PBE run on LaMn2Si2 (101) surface (I4/mmm), t_film = 7.5 Å finished: work function φ = 4.35 eV
r²SCAN run on AgNiCuAl (110) surface (P4mm), t_film = 4.1 Å finished: work function φ = 4.40 eV
PBEsol run on MnBi (10-10) surface (P6_3/mmc), t_film = 14.6 Å finished: average nearest-neighbor distance ⟨dNN⟩ = 2.778 angstrom, film thickness measured between the outermost atomic centers = 13.41 angstrom, shortest interatomic distance = 2.708 angstrom
LDA run on CoNiSi4 (R-3m), neutral Si antisite on the Ni site, 24-atom cell, μi = μi(pure element) (remark: doubtful: it includes the strain energy of another functional's geometry) finished: E_f = 2.96 eV
r2SCAN+D3(BJ) run on 2H-WSSe (P6_3mc), 2D slab, 2L finished: hole effective mass (harmonic mean over directions) = 1.161 m_e
revPBE run on Cd4Se3S (P-43m) finished: V/N = 29.5 Å3/atom
PET-OMat-S (machine-learned potential) run on WMo2CrN4 (P-3m1) finished: stiffness matrix element C44 = 201.3 GPa, Poisson's ratio (Voigt–Reuss–Hill average) = 0.251, aggregate compressional wave velocity VP = 7.523 km s⁻¹, transverse wave speed cT in a polycrystalline solid = 4.337 km s⁻¹, Debye temperature ΘD from the average sound velocity = 671.1 K
PBE run on khatyrkite (Al2Cu), (101) slab, t_film = 9.5 Å finished: average nearest-neighbor distance ⟨dNN⟩ = 2.521 angstrom, film thickness measured between the outermost atomic centers = 8.235 angstrom, shortest interatomic distance = 2.462 angstrom
AM05 run on Mg2TiGeO6 (R3) finished: hole effective mass (harmonic mean over directions) = 1.618 m_e
LAK run on Li3Pb (Fm-3m), neutral Li-site vacancy (next to 8 Li), 32-site supercell, μ_Pb at the Pb-rich limit (remark: doubtful: it includes the strain energy of another functional's geometry) finished: E_f = 0.57 eV
PET-OMat-S (machine-learned potential) run on Y3TlZnP4 (P-43m) finished: formation energy per atom = -0.82 eV atom⁻¹
MS2 run on NbSbI (P-6m2) finished: density of states within about 0.4 eV of the Fermi energy = 0.645 states/eV per atom
HSE03 run on TiNbO4 (I-4m2) finished: total magnetic moment per atom = 0.15 μB per atom
SCAN run on B6P (R-3m) finished: calculated direct band gap = 2.851 eV
PET-OMAD-S (machine-learned potential) run on LaRhGe3 (Fmm2), neutral Ge antisite on the Rh site, (110) biaxial strain ε = +1.2% (indexed on the ordered crystal's axes), 25 atoms per cell, elemental reference states finished: E_f = 2.86 eV
PBE+D3(BJ) run on Zn2PI (R3m) finished: formation energy per atom = -0.36 eV atom⁻¹
PBEsol run on IrPd2NiGe2 (P4/nmm), (100) surface, 5.6 Å film finished: density of states within about 0.2 eV of the Fermi energy = 0.574 states/eV per atom
PBE run on InGa2AlSb4 (11-20) surface (R3m), t_film = 4.4 Å finished: VBM depth below vacuum = 4.86 eV
PET-OMAD-S (machine-learned potential) run on Sn7Si (P3m1), neutral Sn-site vacancy (site 6 of 7), 32-site supercell, μ_Si at the Si-rich limit finished: E_f = 1.59 eV
PBE+D3(BJ) run on Ga4Te2SeS, 2D slab (remark: doubtful) finished: VBM depth below vacuum = 5.52 eV
PBEsol run on BaPbTi2O6 (Pmm2) finished: length of lattice vector a = 3.933 angstrom, lattice parameter b = 7.851 angstrom, cell parameter along the c axis = 4.099 angstrom
HSE06@PBE run on Mg8As4Br3Cl (R-3m) finished: calculated band gap = 1.36 eV
PBE run on Cu6SeS5 (P3m1), neutral Cu vacancy (site 6 of 6), 36-atom cell finished: mean radial displacement of the defect's first coordination shell (positive outward) = -0.017 angstrom, greatest distance moved by any host atom = 0.078 angstrom
PBE run on Na4AgCl5 (100) surface (Immm), t_film = 6.0 Å finished: VBM depth below vacuum = 5.02 eV